Crystal; Symmetry; System; Functional; Remark; Result
CCHCH2CHCCHCO(ads) → CCHCH2CHCCHC(ads) + O(ads) on the Pt(111) surface; -; -; harmonic transition-state theory on optB88-vdW//rev-vdW-DF2; the same calculation in rev-vdW-DF2 missed its lab check on barriers; "log10(kf/s⁻¹) at 200 °C -16.7; log10(kf/s⁻¹) at 300 °C -11.6; log10(kf/s⁻¹) at 400 °C -8.0; log10 of the reverse rate coefficient in s⁻¹ per surface site at 300 °C, for unit coverages of the reacting species -0.2"
wurtzite GaN; #186; N vacancy neighboring a Mn-on-Ga substitution, charge +3, spin 2, about Cs symmetry, nucleus: Mn with 3 N at 1.88 to 1.91 Å, part of the defect and with the most spin; r2SCAN on HSE06 geometries; not checked against measurements; CQ(⁵⁵Mn) -109 MHz
amorphous In-Ga-Zn oxide (In:Ga:Zn = 4:1:1); -; "O atom (bonded to 4 In; to 3 In without the defect; 3.70 Å from the defect) at an O vacancy (charge +2; the missing O was bonded to 2 In and 1 Zn; nearest metals Zn at 1.9 Å, In at 1.9 Å, In at 2.3 Å, In at 3.1 Å and In at 3.2 Å)"; r2SCAN meta-GGA; "not checked against measurements; a learned potential made the glass; without the cell's charged background, about 0.2 eV higher per unit of positive charge; with the core hole its sign may differ"; "O 1s XPS binding energy shift (initial-state approximation) referenced to the mean of all O sites in the defect-free film -0.18 eV; defect-induced initial-state shift in the O 1s binding energy of the same atom -0.06 eV"
diamond-cubic Ge; #227; substitutional Cr, q = -1, 3 unpaired spins; PBEsol (partly with r2SCAN force constants) + T-matrix; "not checked against measurements; leaves out scattering by the defect's spin or reorientation; from a small supercell, whose images affect the defect strongly; the host's gap nearly or wholly closes in this functional"; lowest resonance frequency of phonon scattering from scattering phase shifts, sharp and broad resonances alike 1.1 THz
amorphous SiO2 surface with an F coverage of 4.1 nm⁻²; -; ligand transfer F* + Al(C2H5)3 → C2H5* + AlF(C2H5)2, which hands C2H5 to a top Si atom (originally bonded to 3 O and 1 F), periodic surface cell, 1.45 nm² in area; r2SCAN+rVV10; "one patch of a glass that a learned potential made; the surface is metastable, as it has a lower form"; "Bader charge of the reacting Si at the TS 3.29 e; Bader charge of the reacting F at the TS -0.93 e; Bader charge of the reacting Al at the TS 2.40 e; Bader charge of the reacting C at the TS -0.74 e"
bare Ta(110) facet; -; "reaction ZnEt* → Zn* + Et* (further dissociation; following ZnEt2 → ZnEt* + Et*; the grafted Zn is bonded to three Ta of the surface), slab model with a 1.23 nm² lateral cell"; r2SCAN+rVV10; not checked against measurements; "forward activation energy 0.31 eV; reverse reaction barrier 0.75 eV"
gaseous CHFBr; -; name: bromofluoromethyl radical; binary-encounter-Bethe (BEB) theory on Hartree-Fock orbitals with an ωB97M-V threshold; this method missed its lab check; maximum total electron ionization cross section σ_max 6.71 Å²
the reaction Rh(EtCp)(cod)* → Rh(EtCp)* + cod* on Rh(211) precovered with 7.9 NH per nm²; -; 1.78 nm² cell, cod: 1,5-cyclooctadiene; rev-vdW-DF2; "this method missed its lab check on clean surfaces' barriers; the clean surface was searched harder than the layer; DFT didn't follow the whole path; it binds differently on the clean surface; the clean surface's value is doubtful"; ΔEa,app (covered − clean), with gas-phase reference states 3.68 eV
elementary step SiH3CH3* → CH3* + SiH3* over the Si termination of NbSi2(10-12) in the presence of preadsorbed fluorine (16.3 atoms/nm²); -; slab area 1.53 × 10⁻¹⁴ cm² per cell; rev-vdW-DF2; "this method missed its lab check on clean surfaces' barriers; the layer has a lower arrangement that the search missed; the surface itself rearranges; the layer rearranges into a higher form than its reference, and a lower one may exist; may include a further rebuilding of the surface; a lower path, on which other bonds change too, may exist; the clean surface was searched harder than the layer; it binds differently on the clean surface"; ΔEa,app (covered − clean), with gas-phase reference states 3.92 eV
tetragonal ordered In0.5Al0.5P; #115; Ag-on-In substitution; r2SCAN meta-GGA; the spin is unsure; "unpaired-spin count for q = 0 2; unpaired-spin count for q = -1 1; unpaired-spin count for q = -2 0.0; m_loc(Ag), q = 0, PAW-sphere projection 0.23 Bohr magnetons"
gas-phase reaction Mo(CH3O)Cl4 + CH3OH → Mo(CH3O)2Cl3 + HCl; -; -; transition-state theory with Eckart tunneling on ωB97M-V//ωB97X-D3(BJ); "this method missed its lab check on rates; overstated, as the saddle lies below the reactants"; "log10 per-collision reaction probability (HPL, 100 °C) -4.3; log10 per-collision reaction probability (HPL, 200 °C) -4.6; log10 per-collision reaction probability (HPL, 300 °C) -4.8; log10 per-collision reaction probability (HPL, 400 °C) -4.9"
dissociation of adsorbed H2 into 2 H adatoms on Mo(321) with C6H6 preadsorbed at 1.8 nm⁻²; -; slab area 1.67 × 10⁻¹⁴ cm² per cell; RPBE//rev-vdW-DF2; it may split as it lands; transition-state energy relative to the adsorbed reactant 0.03 eV